First-principles data

monoclinic Hf₄C₂N(311̄) surface (C2/m) by r2SCAN => surface energy σ 2.25 J/m^2
rhombohedral SrMg₆Al₂(011̄2) surface (R3̄m) by r2SCAN+rVV10 => surface energy σ 0.65 J/m^2
monoclinic AgCdGaTe₃(111) surface (Cc) by r2SCAN+rVV10 => surface energy σ 0.45 J/m^2
trigonal BaGaSiH(0001) surface (P3m1) by r2SCAN (remark: may be polar) => surface energy σ 0.76 J/m^2
orthorhombic LuCrB₄(131) surface (Cmmm), no spin by r2SCAN+rVV10 => surface energy σ 2.99 J/m^2
tetragonal Ti₂NbSi(310) surface (P4₂/n) by r2SCAN => surface energy σ 2.35 J/m^2
triclinic Cu₂InAlSe₂S₂(101̄) surface (P1) by r2SCAN => surface energy σ 0.50 J/m^2
monoclinic Mg₇Pd₂Ga₂(001) surface (C2/m) by r2SCAN => surface energy σ 1.00 J/m^2
orthorhombic La₅IrAu₂(210) surface (Pbam) by r2SCAN+rVV10 => surface energy σ 0.96 J/m^2
cubic TaZn₃(221) surface (Pm3̄m) by r2SCAN => surface energy σ 2.29 J/m^2
orthorhombic Y₂Ni₂In(041) surface (Cmmm), no spin by r2SCAN => surface energy σ 1.25 J/m^2
orthorhombic ordered In₀.₅Al₀.₅N(210) surface (Pna2₁) by r2SCAN => surface energy σ 1.90 J/m^2
cubic Co₃AgN(100) surface (Pm3̄m) by r2SCAN => surface energy σ 1.79 J/m^2
orthorhombic CaPtO₃(001) surface (Cmcm) by r2SCAN => surface energy σ 1.74 J/m^2
orthorhombic LiHgI₃(110) surface (Cmc2₁) by r2SCAN+rVV10 => surface energy σ 0.19 J/m^2
hexagonal NbIrZn(0001) surface (P6̄2m) by r2SCAN => surface energy σ 2.10 J/m^2